interstitial O near the Al2SiO5/GaN(0001) interface (0.4 Å into the amorphous Al2SiO5 from interface 2, the N face, (000-1), of GaN against Al2SiO5, bonded to 1 H + 1 N at charge 0, bonded to 2 Al at charge -2) was studied in TASK (remark: one site in one model; shallow levels aren't counted; includes a wider rearrangement of the stack; the defect moves or rebonds away from this site), where its stable charge with the Fermi level at the VBM of GaN equals 0.00 e and its stable charge with the Fermi level at the CBM of GaN equals -2 e.
Within HSE06, interstitial H near the SiO2/GaN(1-100) interface (3.3 Å into the amorphous SiO2 from interface 1, bonded to 1 O at charge +1, bonded to 1 Si at charge -1) (remark: one site in one model; shallow levels aren't counted; its depth differs with its charge) is found to have a stable charge with the Fermi level at the VBM of GaN of 1 e and a stable charge with the Fermi level at the CBM of GaN of -1 e.